Calculated properties

According to HSE06 on r2SCAN+rVV10 geometries, a free-standing (001) film of 8 cation layers cut from monoclinic (P21/c) HfO2 (in-plane lattice relaxed, with areas as cut, bare) (remark: not checked against measurements) has an E<sub>surf</sub> (mean of both faces) of 1.46 J m-2, a relative energy ΔE referenced to monoclinic P21/c bulk of 299.4 meV per cation and an absolute value of the vacuum-level discontinuity across the film of 0.00 eV.
At the LDA on r2SCAN+rVV10 geometries level, a freestanding (010)-oriented ZrO<sub>2</sub> thin film 6 cation layers thick, cut from the ferroelectric orthorhombic Pca2_1 phase (polar axis ∥ c, double-sided NH<sub>3</sub> adsorption at 1 per 27 Å² per face) (remark: not checked against measurements) shows an E<sub>surf</sub> (mean of both faces, relative to the crystal and free NH3 at 0 K) of 0.86 J m-2, a total energy referenced to the bulk monoclinic (P21/c) crystal and isolated NH<sub>3</sub> molecules at T = 0 K of 280.6 meV per cation, an energy of the parent bulk crystal relative to the bulk monoclinic (P21/c) phase of 40.1 meV per cation and a mean NH<sub>3</sub> uptake energy per molecule, relative to the adsorbate-free film (negative if downhill) of -1.786 eV.
According to r2SCAN+rVV10, a freestanding (001)-oriented Hf<sub>0.5</sub>Zr<sub>0.5</sub>O<sub>2</sub> thin film 6 cation layers thick, cut from the ferroelectric orthorhombic Pca2_1 phase (1 × (H⁺ attached to the negative side, Cl⁻ to the positive side) per 26 Å² cell, Hf and Zr occupying alternate planes, polar along c) (remark: not checked against measurements) has an E<sub>surf</sub> (mean of both faces, relative to the crystal and free HCl at 0 K) of 1.36 J m-2, a total energy referenced to the bulk monoclinic (P21/c) crystal and isolated HCl molecules at T = 0 K of 412.6 meV per cation and an energy of the parent bulk crystal relative to the bulk monoclinic (P21/c) phase of 39.3 meV per cation.